Calculated properties

MnSiO3 clinopyroxene by r2SCAN+D4 => length of lattice vector a 9.564 Å, cell length b 9.196 Å, lattice parameter c 5.292 Å, β angle 102.96 degrees
NaInO2 (#166) by DFT-PBEsol => formation energy -1.70 eV per atom
half-Heusler HfPdSn by rVV10 => formation energy -0.63 eV per atom
Tl2CeP2S7 (#14) by DFT-PBEsol => formation energy -0.72 eV per atom